Formula & System & Method & Remark & Standard deviation of the whole ESR pattern from In, Ga and H hyperfine splittings [mT] & Standard deviation of the whole ESR pattern from In, Ga and H hyperfine splittings (without the nucleus that adds most) [mT] & Participation ratio of the spin (as a share of a cell of about 170 atoms) \\
\hline
low-density amorphous InGaZnO4 (5.24 g/cm³) & O vacancy (charge +1; the missing O was bonded to 2 Ga and 2 Zn; nearest metals Ga at 1.7 Å, Ga at 1.9 Å, Zn at 2.5 Å, Zn at 3.3 Å and Zn at 3.7 Å) & r2SCAN & not checked against measurements; a learned potential made the glass; this form is never the stable one in HSE06 & 51.2 & 31.0 & 0.049 \\